Calculated properties

compound, case, method, remark, result
gas-phase abstraction Ni(acac)2 + OH → Ni(CH3C(O)CHC(CH2)O)(acac) + H2O, acac: acetylacetonate, r2SCAN-D4//ωB97X-D3(BJ), the same calculation in ωB97M-V missed its lab check on activation energies; a ground state's spin is unsure, "activation enthalpy at 298 K (from separated reactants, quartet path) -28.7 kJ/mol"
the gas-phase ligand exchange MoF6 + SiH2I2 → MoF5I + SiH2FI, -, ωB97M-V//ωB97X-D3(BJ), not checked against measurements, "activation enthalpy at 298 K (from separated reactants, singlet path) 94.9 kJ/mol"
homogeneous gas reaction in which B(CH₃)₃ and SiH₂Cl₂ swap ligands to yield BCl(CH₃)₂ and SiH₂ClCH₃, -, CCSD(T)//ωB97X-D3(BJ), not checked against measurements, "activation enthalpy at 298 K (from separated reactants, singlet path) 171.0 kJ/mol"
gas-phase conversion of B(CH₃)₃ to CH₃B(CH₃)SiH₃ via silylation by SiH₄ with release of CH₄, -, PW6B95-D3(BJ)//ωB97X-D3(BJ), not checked against measurements, "activation enthalpy at 298 K (from separated reactants, singlet path) 119.8 kJ/mol"
gas-phase reaction Si3H8 + NH3 → SiH2(SiH3)(NH2) + SiH4, -, r2SCAN-D4//PBE0-D3(BJ), not checked against measurements; the barrier from the reactants' complex may be much higher, "activation enthalpy at 298 K (one step, from separated reactants) 143.2 kJ/mol"
the gas-phase abstraction Ru(dmbd)(CO)3 + H → Ru(CH3C(CH2)C(CH2)CH2)(CO)3 + H2, "dmbd: 2,3-dimethylbutadiene", ωB97M-V//ωB97X-D3(BJ), this method missed its lab check on activation energies, "activation enthalpy at 298 K (from separated reactants, doublet path) 31.9 kJ/mol"
gas-phase reaction VEt4 + H2O → VEt3(OH) + C2H6, -, r2SCAN-D4//PBE0-D3(BJ), not checked against measurements; the barrier from the reactants' complex may be much higher, "activation enthalpy at 298 K (one step, from separated reactants) 17.5 kJ/mol"
the gas-phase reaction WCl5 + H2 → WHCl4 + HCl, -, CCSD(T)//PBE0-D3(BJ), not checked against measurements; spin-orbit coupling is treated only roughly, "activation enthalpy at 298 K (one step, from separated reactants) 110.6 kJ/mol"
gas-phase reaction SiHMe(OEt)2 + NH3 → SiMe(NH2)(OEt)2 + H2, -, ωB97M(2)//PBE0-D3(BJ), not checked against measurements; the barrier from the reactants' complex may be much higher, "activation enthalpy at 298 K (one step, from separated reactants) 152.9 kJ/mol"
gas-phase reaction AlCl2(OEt) → AlHCl2 + MeCHO, -, ωB97M(2)//PBE0-D3(BJ), not checked against measurements; the saddle lies below the separated products, activation enthalpy at 298 K (one step) 145.8 kJ/mol
gas-phase ligand exchange MoH2Cp2 + BCl3 → MoHCp2Cl + BHCl2, -, r2SCAN-D4//ωB97X-D3(BJ), not checked against measurements, "activation enthalpy at 298 K (from separated reactants, singlet path) 36.8 kJ/mol"
the gas-phase reaction NbF5 + H2 → NbHF4 + HF, -, r2SCAN-D4//PBE0-D3(BJ), not checked against measurements; the saddle lies below the separated products, "activation enthalpy at 298 K (one step, from separated reactants) 141.4 kJ/mol"
gas-phase reaction AsH3 + H2O → AsH2(OH) + H2, -, CCSD(T)//PBE0-D3(BJ), not checked against measurements; the barrier from the reactants' complex may be much higher, "activation enthalpy at 298 K (one step, from separated reactants) 259.1 kJ/mol"
gas-phase reaction Al(N(CH3)2)2(dmap) → Al(CH3N(CH3)CH2CH(CH2)O)(N(CH3)2) + HN(CH3)2, dmap: 1-dimethylamino-2-propoxide, RPBE//PBE0-D3(BJ), the same calculation in ωB97M-V missed its lab check on main-group barriers, activation enthalpy at 298 K (one step) 207.5 kJ/mol
gas-phase reaction CuCp + H2O → Cu(OH) + CpH, -, PBE0-D3(BJ), not checked against measurements; the saddle lies below the separated products; the barrier from the reactants' complex may be much higher, "activation enthalpy at 298 K (one step, from separated reactants) -5.3 kJ/mol; activation entropy at 298 K and 1 bar (one step, from separated reactants) -139 J/(mol K)"
the gas-phase reaction InCl2(StBu) → InCl2(SH) + Me2C=CH2, -, ωB97M-V//PBE0-D3(BJ), not checked against measurements, activation enthalpy at 298 K (one step) 200.2 kJ/mol; Gibbs energy of activation at 298 K and 1 bar (one step) 192 kJ/mol; Gibbs energy of activation at 500 K and 1 bar (one step) 188 kJ/mol; Gibbs energy of activation at 700 K and 1 bar (one step) 184 kJ/mol